Relaxed structures from a DFT study of the reaction SiH2CH3* → SiH(CH3)* + H* (decomposition of an adsorbed fragment; the group's H moves to a surface Si atom that is three or more bonds from its site, and its Si atom bonds to a surface Ge atom that is two bonds from its site) at the two atoms of one dimer (Si-SiH2CH3 and Si-H) on otherwise clean Si0.5Ge0.5(001)-2×1, strained to the lattice of Si (−2.0%)

They can include metastable forms and reference structures, such as a clean host or a free molecule. Learned potentials proposed many of the starting structures, and made any amorphous part.

A slab (CGe55H38Si58), relaxed in r2SCAN+rVV10 with the first 64 atoms held:
152
Lattice="15.3748 0 0 0 15.3748 0 0 0 25" pbc="T T F"
H 1.922 0.803 6.033
H 5.766 0.766 6
H 9.609 0.803 6.033
H 13.453 0.766 6
H 1.922 3.04 6.033
H 9.609 3.04 6.033
H 5.766 3.078 6
H 13.453 3.078 6
H 1.922 4.647 6.033
H 5.766 4.647 6.033
H 9.609 4.61 6
H 13.453 4.61 6
H 1.922 6.884 6.033
H 5.766 6.884 6.033
H 9.609 6.922 6
H 13.453 6.922 6
H 1.922 8.453 6
H 5.766 8.453 6
H 9.609 8.453 6
H 13.453 8.491 6.033
H 13.453 10.728 6.033
H 1.922 10.765 6
H 5.766 10.765 6
H 9.609 10.765 6
H 1.922 12.335 6.033
H 5.766 12.335 6.033
H 9.609 12.297 6
H 13.453 12.335 6.033
H 1.922 14.571 6.033
H 5.766 14.571 6.033
H 9.609 14.609 6
H 13.453 14.571 6.033
Si 1.922 1.922 7.018
Ge 5.766 1.922 7.018
Si 9.609 1.922 7.018
Ge 13.453 1.922 7.018
Si 1.922 5.766 7.018
Si 5.766 5.766 7.018
Ge 9.609 5.766 7.018
Ge 13.453 5.766 7.018
Ge 1.922 9.609 7.018
Ge 5.766 9.609 7.018
Ge 9.609 9.609 7.018
Si 13.453 9.609 7.018
Si 1.922 13.453 7.018
Si 5.766 13.453 7.018
Ge 9.609 13.453 7.018
Si 13.453 13.453 7.018
Si 0 1.922 8.424
Ge 3.844 1.922 8.424
Si 7.687 1.922 8.424
Ge 11.531 1.922 8.424
Ge 0 5.766 8.424
Si 3.844 5.766 8.424
Ge 7.687 5.766 8.424
Ge 11.531 5.766 8.424
Ge 0 9.609 8.424
Si 3.844 9.609 8.424
Si 7.687 9.609 8.424
Si 11.531 9.609 8.424
Ge 0 13.453 8.424
Ge 3.844 13.453 8.424
Si 7.687 13.453 8.424
Si 11.531 13.453 8.424
Si 7.668 0.003 9.802
Si 15.312 0.029 9.816
Ge 7.669 3.814 9.827
Si 11.625 3.831 9.805
Ge 15.341 3.813 9.842
Si 3.889 3.86 9.777
Ge 3.822 7.695 9.81
Ge 7.662 7.716 9.84
Ge 11.564 7.735 9.826
Si 15.354 7.69 9.821
Ge 3.881 11.5 9.844
Si 7.699 11.525 9.783
Si 11.537 11.524 9.799
Si 15.354 11.532 9.822
Ge 3.839 0.001 9.882
Ge 11.524 15.35 9.878
Si 1.845 0.026 11.147
Ge 1.985 3.813 11.147
Ge 9.688 3.763 11.109
Si 1.873 7.714 11.146
Si 9.62 7.764 11.133
Si 1.901 11.511 11.118
Si 9.601 11.506 11.135
Si 9.538 0.003 11.204
Ge 5.796 -0.001 11.341
Si 13.456 0.004 11.305
Ge 5.733 3.817 11.296
Si 13.451 3.823 11.299
Ge 5.725 7.712 11.319
Ge 13.488 7.727 11.314
Ge 5.844 11.515 11.314
Ge 13.452 11.539 11.291
Ge 9.765 5.785 12.35
Si 1.913 1.892 12.523
Ge 1.949 5.786 12.544
Si 1.894 9.629 12.467
Si 9.584 9.614 12.543
Ge 1.899 13.445 12.496
Si 9.577 13.42 12.48
Si 9.534 1.915 12.577
Si 13.434 1.923 12.688
Ge 13.535 5.746 12.746
Ge 5.744 5.761 12.738
Si 13.481 13.483 12.72
Ge 5.761 9.605 12.847
Si 13.456 9.633 12.771
Ge 5.788 13.432 12.826
Ge 5.734 1.927 12.851
Ge 7.901 5.765 13.787
Ge 0.034 1.866 14.045
Ge 11.448 1.996 14.043
Ge 11.493 5.787 14.042
Si 0.09 9.544 14.004
Si 3.665 9.698 14.029
Ge 11.455 13.312 14.01
Si 3.678 1.99 14.078
Si 0.115 5.911 14.117
Ge 11.419 9.657 14.069
Si 3.736 13.27 14.084
Si 7.835 13.517 14.093
Si 0.039 13.569 14.075
Ge 7.776 1.9 14.237
Ge 3.804 5.63 14.227
Si 7.791 9.514 14.166
Si 0.962 3.89 14.845
Si 2.815 7.684 14.812
Si 0.941 11.562 14.782
Si 8.744 11.523 14.885
Ge 2.848 15.305 14.888
Ge 10.498 15.335 14.901
Si 10.822 3.911 15.311
Si 8.451 7.515 15.313
Si 10.834 7.688 15.282
Ge 8.396 4.032 15.429
Si 0.588 7.763 15.516
Si 8.231 15.312 15.624
Ge 3.219 3.737 15.747
Ge 3.213 11.478 15.663
Ge 11.028 11.517 15.7
Ge 0.467 15.37 15.693
H 11.465 3.884 16.658
H 11.39 7.679 16.669
H 6.163 5.875 16.765
Si 7.652 5.879 16.886
C 8.161 5.931 18.685
H 9.247 5.918 18.785
H 7.754 5.07 19.219
H 7.783 6.841 19.155

A slab (CGe55H38Si58), relaxed in r2SCAN+rVV10 with the first 64 atoms held:
152
Lattice="15.3748 0 0 0 15.3748 0 0 0 25" pbc="T T F"
H 1.922 0.803 6.033
H 5.766 0.766 6
H 9.609 0.803 6.033
H 13.453 0.766 6
H 1.922 3.04 6.033
H 9.609 3.04 6.033
H 5.766 3.078 6
H 13.453 3.078 6
H 1.922 4.647 6.033
H 5.766 4.647 6.033
H 9.609 4.61 6
H 13.453 4.61 6
H 1.922 6.884 6.033
H 5.766 6.884 6.033
H 9.609 6.922 6
H 13.453 6.922 6
H 1.922 8.453 6
H 5.766 8.453 6
H 9.609 8.453 6
H 13.453 8.491 6.033
H 13.453 10.728 6.033
H 1.922 10.765 6
H 5.766 10.765 6
H 9.609 10.765 6
H 1.922 12.335 6.033
H 5.766 12.335 6.033
H 9.609 12.297 6
H 13.453 12.335 6.033
H 1.922 14.571 6.033
H 5.766 14.571 6.033
H 9.609 14.609 6
H 13.453 14.571 6.033
Si 1.922 1.922 7.018
Ge 5.766 1.922 7.018
Si 9.609 1.922 7.018
Ge 13.453 1.922 7.018
Si 1.922 5.766 7.018
Si 5.766 5.766 7.018
Ge 9.609 5.766 7.018
Ge 13.453 5.766 7.018
Ge 1.922 9.609 7.018
Ge 5.766 9.609 7.018
Ge 9.609 9.609 7.018
Si 13.453 9.609 7.018
Si 1.922 13.453 7.018
Si 5.766 13.453 7.018
Ge 9.609 13.453 7.018
Si 13.453 13.453 7.018
Si 0 1.922 8.424
Ge 3.844 1.922 8.424
Si 7.687 1.922 8.424
Ge 11.531 1.922 8.424
Ge 0 5.766 8.424
Si 3.844 5.766 8.424
Ge 7.687 5.766 8.424
Ge 11.531 5.766 8.424
Ge 0 9.609 8.424
Si 3.844 9.609 8.424
Si 7.687 9.609 8.424
Si 11.531 9.609 8.424
Ge 0 13.453 8.424
Ge 3.844 13.453 8.424
Si 7.687 13.453 8.424
Si 11.531 13.453 8.424
Si 15.313 0.03 9.814
Ge 7.674 3.818 9.843
Ge 15.321 3.816 9.849
Si 3.899 3.872 9.798
Si 11.582 3.853 9.848
Ge 3.826 7.682 9.813
Ge 7.66 7.711 9.838
Ge 11.557 7.704 9.827
Si 15.354 7.682 9.819
Si 0 11.536 9.811
Ge 3.881 11.509 9.83
Si 7.698 11.531 9.766
Si 11.574 11.544 9.76
Si 7.666 15.373 9.8
Ge 11.525 15.338 9.874
Ge 3.839 15.37 9.882
Si 9.642 11.56 11.046
Si 1.844 0.03 11.145
Ge 1.974 3.813 11.143
Si 1.874 7.712 11.142
Si 9.613 7.687 11.135
Si 1.913 11.514 11.116
Ge 9.644 3.825 11.213
Si 9.538 15.329 11.194
Si 13.455 0.013 11.298
Ge 5.757 3.849 11.339
Si 13.429 3.836 11.321
Ge 5.729 7.687 11.327
Ge 13.487 7.697 11.308
Ge 5.833 11.543 11.288
Ge 13.474 11.553 11.259
Ge 5.796 15.354 11.342
Si 9.696 9.641 12.323
Si 1.917 1.895 12.523
Si 9.583 1.863 12.541
Ge 1.909 5.785 12.539
Si 1.922 9.628 12.461
Ge 1.893 13.449 12.493
Si 9.518 13.383 12.505
Ge 9.604 5.821 12.597
Si 13.427 1.923 12.696
Si 13.528 9.637 12.699
Si 13.49 13.485 12.698
Ge 5.716 1.916 12.827
Ge 13.461 5.749 12.805
Ge 5.765 5.782 12.849
Ge 5.757 9.621 12.771
Ge 5.81 13.423 12.861
Si 7.923 9.64 13.771
Ge 11.486 9.588 13.906
Ge 11.445 13.404 13.948
Ge 0.035 1.88 14.037
Si 0.116 9.554 13.985
Si 3.693 9.71 14.025
Ge 7.782 1.778 14.142
Si 3.678 1.998 14.087
Ge 11.458 2.065 14.079
Si 0.083 5.925 14.125
Si 3.732 13.282 14.074
Si 0.031 13.588 14.074
Ge 3.75 5.639 14.223
Ge 11.432 5.733 14.186
Si 7.839 13.419 14.189
Ge 7.757 5.928 14.287
Si 2.802 7.707 14.813
Si 0.935 11.581 14.764
Ge 10.503 0.017 14.919
Si 0.946 3.906 14.85
Ge 2.841 15.312 14.887
Ge 8.754 3.835 15.033
Si 10.869 7.768 15.285
Si 8.492 8.002 15.341
Si 8.381 11.354 15.289
Ge 10.812 11.467 15.265
Si 0.576 7.783 15.516
Ge 3.199 11.495 15.647
Si 8.23 15.278 15.632
Ge 0.459 0.014 15.691
Si 11.057 3.851 15.661
Ge 3.201 3.745 15.756
H 5.383 9.444 16.506
H 11.444 7.921 16.654
H 11.456 11.471 16.66
Si 7.82 9.677 16.935
C 6.01 9.553 17.393
H 5.677 10.441 17.933
H 5.854 8.68 18.03
H 8.641 9.728 18.18
